Calculated properties

| Formula | Case | Functional | Remark | E(TS) − E(separated reactants) [eV] | ΔE‡_rev (adsorbed products → TS) [eV] |
|---|---|---|---|---|---|
| amorphous SiO2 slab terminated with OH at an areal density of 4.1 nm⁻² | etch step (*O)SiCl3 + HCl(g) + H2O(g) → *OH + H2O(g) + SiCl4(g) (HCl breaking the last Si-O back bond, with H2O as the proton's relay; once the site has reacted with 2 HCl), at the Si atom initially bonded to one O (1.61 Å) and three Cl (2.01, 2.03, 2.04 Å), 1.61 Å bond cleaved, 1.45 nm² surface cell | HSE06-D3(BJ)//r2SCAN+rVV10 with a CCSD(T) cluster correction | r2SCAN+rVV10 missed its lab check on barriers; one patch of a glass that a learned potential made; one site of one small amorphous model; the surface is metastable, as it has a lower form | 0.44 | 0.65 |